Computed values

We ran r2SCAN with HSE06 band edges on the Rb vacancy (V_Rb) in Mg3Rb4H10 in Cmce, orthorhombic (at (0, 0.24, 0.1), Wyckoff 8f) and found that its (+/-) thermodynamic transition level above the valence band edge is 1.69 eV and its (+/-) thermodynamic transition level below the conduction band edge is 2.78 eV.
When the (100) facet of Cu7LaO12 in Im-3, cubic (terminated by half a plane of O, with LaCu3O4 beneath, from the bulk band edges) is calculated with hybrid DFT (HSE06), the conduction band minimum below the vacuum level is 4.89 eV.
When the neutral Mg vacancy (V_Mg) in Ti3MgN4 in Cmmm, orthorhombic (Mg-rich conditions) is calculated with DFT (r2SCAN), the defect formation enthalpy ΔHf is 2.31 eV.
We ran r2SCAN with HSE06 band edges on antisite In on the Sc sublattice (In_Sc) in InScF4 in C2/c, monoclinic (under the most favorable growth conditions for the defect) (remark: further charges may be stable) and found that its formation energy for EF in the middle of the band gap is -0.03 eV.
We ran r2SCAN with HSE06 band edges on the P vacancy (V_P) in RuP3 in P-1, triclinic (Wyckoff position 2i (0.16, 0.78, 0.34), at the chemical potential limit that most favours the defect) (remark: further charges may be stable) and found that its energy of formation for net charge +1 with the electron chemical potential at the VBM is 2.22 eV, its energy of formation for net charge 0 with the electron chemical potential at the VBM is 3.24 eV, its energy of formation for net charge -1 with the electron chemical potential at the VBM is 4.51 eV and its energy of formation for net charge -2 with the electron chemical potential at the VBM is 6.13 eV.
When the neutral P vacancy (V_P) in NiZr2P in P2_1/m, monoclinic (P-rich conditions) is calculated with DFT (r2SCAN), the defect formation enthalpy ΔHf is 4.84 eV.
We ran r2SCAN+rVV10 on CuAsO3 in Pmma, orthorhombic and found that its volume per atom is 12.2 Å^3/atom.
When orthorhombic CrYO3 is calculated with r2SCAN+U, the computed energy gap is 2.99 eV.
When the (001) facet of Sc4GeSe3 in I4/mmm, tetragonal (Sc-terminated, with 2 Se beneath) is calculated with DFT (r2SCAN), the WF is 2.94 eV.
When the (100) facet of L21 SnHfNi2 (terminated by 2 Ni, with HfSn beneath) is calculated with DFT (r2SCAN), the WF is 4.43 eV.
We ran DFT (r2SCAN) on the (001) surface of Ba3Cu2Ag4 in C2/m (ending in Ag over Ba) and found that its γ_surf is 0.53 J/m2.
We ran r2SCAN+rVV10 with HSE06 band edges on C in an interstitial position (C_i) in molybdenite (MoS2) in P6_3/mmc, hexagonal (under the most favorable growth conditions for the defect) and found that its formation energy for EF in the middle of the band gap is 3.64 eV.
When F incorporated on the O sublattice (F_O) in β-TeO2 (8c site (0.21, 0.08, 0.67)) is calculated with r2SCAN+rVV10 with HSE06 band edges, the (+/-) thermodynamic transition level above the valence band edge is 2.52 eV and the (+/-) thermodynamic transition level below the conduction band edge is 0.77 eV.
When the neutral Ca vacancy (V_Ca) in RhCa2 in Fm-3m, cubic (Ca-rich conditions) is calculated with DFT (r2SCAN), the formation energy before geometry optimization is 2.54 eV and the Δμ_tot is 0.1 Bohr magnetons.
We ran r2SCAN with HSE06 band edges on a substitutional neodymium impurity at the copper site in trigonal BaCu2GeS4 in P3121, No. 152 (in the growth that favours it most) (remark: further charges may be stable) and found that its energy of formation for net charge +2 with the electron chemical potential at the VBM is 0.87 eV, its energy of formation for net charge +1 with the electron chemical potential at the VBM is 2.23 eV, its energy of formation for net charge 0 with the electron chemical potential at the VBM is 3.40 eV, its energy of formation for net charge -1 with the electron chemical potential at the VBM is 5.51 eV and its energy of formation for net charge -2 with the electron chemical potential at the VBM is 7.45 eV.
We ran hybrid DFT (HSE06) on Zr incorporated on the Y sublattice (Zr_Y) in Mo2YSbO9 in C2/c, monoclinic (4e Wyckoff site, (x, y, z) = (0, 0.67, 0.25)) (remark: further charges may be stable) and found that its (+/0) thermodynamic transition level above the valence band edge is 3.51 eV and its (+/0) thermodynamic transition level below the conduction band edge is 0.72 eV.
When La on Zr's site in HfZrO4 in Cmmm is calculated with r2SCAN with HSE06 band edges (remark: further charges may be stable), the number of singly occupied orbitals in the 0 charge state is 1 and the number of singly occupied orbitals in the -1 charge state is 0.00.
When ZrSrN2 in R-3m, rhombohedral is calculated with DFT (r2SCAN), the energy above hull (E_hull) is 0.0 meV atom⁻¹, the cohesive energy of the solid is 5.83 eV atom⁻¹ and the calculated density is 5.89 g/cc.
We ran hybrid DFT (HSE06) on a chemically disordered alloy of SnSe0.375Te0.625 in Pnma, orthorhombic and found that its computed energy gap is 0.83 eV.
When a chemically disordered alloy of Zr0.5Ti0.5N in Fm-3m, cubic is calculated with DFT (r2SCAN), the volume per atom is 10.8 Å^3/atom.
When the (110) facet of ZnLiN in F-43m, cubic (ZnLiN-terminated, with ZnLiN beneath) is calculated with DFT (r2SCAN), the γ_surf is 1.21 J/m2.
When the (100) facet of Ir4SrB4 in P4_2/n, tetragonal (Ir-terminated, with IrB beneath) is calculated with DFT (r2SCAN), the WF is 5.59 eV.
We ran r2SCAN with HSE06 band edges on Al vacancy in La3MgAlS7 in P63 (remark: further charges may be stable) and found that its number of singly occupied orbitals in the +3 charge state is 0.00, its number of singly occupied orbitals in the +2 charge state is 1, its number of singly occupied orbitals in the +1 charge state is 0.00, its number of singly occupied orbitals in the -1 charge state is 0.00 and its number of singly occupied orbitals in the -3 charge state is 0.00.
When the (001) surface of La3Y2Mg3 in Immm (ending in Mg over La) is calculated with DFT (r2SCAN), the WF is 3.31 eV.
We ran DFT (r2SCAN) on the neutral O vacancy (V_O) in MgO (O-rich conditions) and found that its defect formation enthalpy ΔHf is 7.40 eV.
We ran r2SCAN+rVV10 on GaCuSr2 in R3m, rhombohedral and found that its net magnetic moment μ is 0.06 μ_B/atom.
We ran r2SCAN+rVV10 on the (01-12) facet of Sn3Te4 in R-3m, rhombohedral (terminated by half a plane of Te, with Sn, half a plane of Te and Sn beneath) and found that its displacement of surface tellurium atoms away from the middle of the slab is 0.29 Å.
When dilute-limit S incorporation in C49 ZrSi2 is calculated with DFT (r2SCAN) (remark: it replaces Si; with a chemical potential of -0.01 eV for the replaced atom), the E_sol relative to the pure solute element is 0.19 eV.
We ran DFT (r2SCAN) on the (20-1) surface of Zn3Mn3O8 in C2/m (ending in Zn over Zn and O, from the bulk band edges) and found that its IP is 4.84 eV.
We ran DFT (r2SCAN) on the neutral O vacancy (V_O) in ZnO2 in Pa-3, cubic (O-rich conditions) and found that its defect formation enthalpy ΔHf is 0.64 eV.
We ran DFT (r2SCAN) on the (111) facet of L12 Ni3Fe (Ni3Fe-terminated, with Ni3Fe beneath) and found that its displacement of surface iron atoms away from the middle of the slab is -0.03 Å and its displacement of surface nickel atoms away from the middle of the slab is -0.05 Å.
We ran r2SCAN with HSE06 band edges on antisite Sr on the In sublattice (Sr_In) in double perovskite TaInSr2O6 (under the most favorable growth conditions for the defect) (remark: further charges may be stable) and found that its energy of formation for net charge +1 with the electron chemical potential at the VBM is 1.84 eV, its energy of formation for net charge 0 with the electron chemical potential at the VBM is 1.92 eV and its energy of formation for net charge -1 with the electron chemical potential at the VBM is 3.05 eV.